* TiCd [P4/nmm]: r2SCAN meta-GGA root-mean-square Fermi velocity 4.57 10⁵ m/s, plasma frequency along a 4.41 eV, plasma frequency along b 4.41 eV, plasma frequency along c 3.78 eV
* TiNb3C4 [Cmmm]: r2SCAN meta-GGA root-mean-square Fermi velocity 7.06 10⁵ m/s, plasma frequency along a 6.21 eV, plasma frequency along b 6.35 eV, plasma frequency along c 6.32 eV
* Mg2B [R-3m]: r2SCAN meta-GGA root-mean-square Fermi velocity 8.73 10⁵ m/s, plasma frequency along a 6.19 eV, plasma frequency along b 6.19 eV, plasma frequency along c 5.11 eV
* V2MoOs [Fm-3m]: r2SCAN meta-GGA root-mean-square Fermi velocity 4.61 10⁵ m/s, plasma frequency along a 3.83 eV, plasma frequency along b 3.83 eV, plasma frequency along c 3.83 eV
* Ca2ZnN [Cmcm]: r2SCAN meta-GGA root-mean-square Fermi velocity 4.88 10⁵ m/s, plasma frequency along a 4.26 eV, plasma frequency along b 0.58 eV, plasma frequency along c 3.51 eV
* Pt3Cd2 [P4/m]: r2SCAN meta-GGA root-mean-square Fermi velocity 5.59 10⁵ m/s, plasma frequency along a 4.30 eV, plasma frequency along b 4.30 eV, plasma frequency along c 4.64 eV
* Y4IrCd [F-43m]: r2SCAN meta-GGA root-mean-square Fermi velocity 1.81 10⁵ m/s, plasma frequency along a 1.66 eV, plasma frequency along b 1.66 eV, plasma frequency along c 1.66 eV
* Pt5GaP [P4/mmm]: r2SCAN meta-GGA root-mean-square Fermi velocity 6.01 10⁵ m/s, plasma frequency along a 2.79 eV, plasma frequency along b 2.79 eV, plasma frequency along c 3.26 eV
* Mg2PdAg [P4/mmm]: r2SCAN meta-GGA root-mean-square Fermi velocity 11.35 10⁵ m/s, plasma frequency along a 8.00 eV, plasma frequency along b 8.00 eV, plasma frequency along c 8.03 eV
* Ti4Rh3 [I4/mmm]: r2SCAN meta-GGA root-mean-square Fermi velocity 3.13 10⁵ m/s, plasma frequency along a 4.69 eV, plasma frequency along b 4.69 eV, plasma frequency along c 2.42 eV
* Zr4CN [C2/m]: r2SCAN meta-GGA root-mean-square Fermi velocity 3.96 10⁵ m/s, plasma frequency along a 4.04 eV, plasma frequency along b 4.40 eV, plasma frequency along c 4.01 eV
* Lu4Ni2C5 [Pmm2]: r2SCAN meta-GGA root-mean-square Fermi velocity 4.34 10⁵ m/s, plasma frequency along a 4.35 eV, plasma frequency along b 1.00 eV, plasma frequency along c 1.86 eV
* Na4Au3Ga [I4/mcm]: r2SCAN meta-GGA root-mean-square Fermi velocity 6.09 10⁵ m/s, plasma frequency along a 2.56 eV, plasma frequency along b 2.56 eV, plasma frequency along c 4.48 eV
* Y3C2 [P-3m1]: r2SCAN meta-GGA root-mean-square Fermi velocity 2.98 10⁵ m/s, plasma frequency along a 2.53 eV, plasma frequency along b 2.53 eV, plasma frequency along c 1.05 eV, mean plasma frequency within the layers in r2SCAN 2.53 eV
* Pd2InAs [P21/c]: r2SCAN meta-GGA root-mean-square Fermi velocity 6.10 10⁵ m/s
* RuB2 [P6/mmm]: r2SCAN meta-GGA root-mean-square Fermi velocity 4.31 10⁵ m/s, plasma frequency along a 5.81 eV, plasma frequency along b 5.81 eV, plasma frequency along c 6.79 eV
* BaGe5 [Imma]: r2SCAN meta-GGA root-mean-square Fermi velocity 9.63 10⁵ m/s, plasma frequency along a 7.73 eV, plasma frequency along b 1.81 eV, plasma frequency along c 2.69 eV
* Co2NiGe2 [Pmma]: r2SCAN meta-GGA root-mean-square Fermi velocity 4.21 10⁵ m/s, plasma frequency along a 2.50 eV, plasma frequency along b 6.14 eV, plasma frequency along c 2.67 eV
* Cr3GaC2 [P63/mmc]: r2SCAN meta-GGA root-mean-square Fermi velocity 2.95 10⁵ m/s, plasma frequency along a 3.66 eV, plasma frequency along b 3.66 eV, plasma frequency along c 2.42 eV
* W2AlSi3 [P4mm]: r2SCAN meta-GGA root-mean-square Fermi velocity 4.57 10⁵ m/s
* LaNi2Ge2 [C2/c]: r2SCAN meta-GGA root-mean-square Fermi velocity 3.23 10⁵ m/s, ratio of the middle to the lowest plasma frequency 1.11
* GaSn2Bi [I-42d]: r2SCAN meta-GGA root-mean-square Fermi velocity 5.59 10⁵ m/s, plasma frequency along a 1.48 eV, plasma frequency along b 1.48 eV, plasma frequency along c 1.46 eV
* MoB [I41/amd]: r2SCAN meta-GGA root-mean-square Fermi velocity 6.32 10⁵ m/s, plasma frequency along a 5.92 eV, plasma frequency along b 5.92 eV, plasma frequency along c 4.78 eV
* Ag4Zn3Al2 [P-1]: r2SCAN meta-GGA root-mean-square Fermi velocity 11.85 10⁵ m/s, plasma frequency along a 6.87 eV, plasma frequency along b 6.44 eV, plasma frequency along c 7.04 eV